Formula; Functional; Remark; max. atomic spin moment m_s [μB]; experimental value
ilmenite nickel(II) titanate; PBEsol0; not the ground state; 1.703; ordered moment 2.25 μB (ilmenite, for Ni)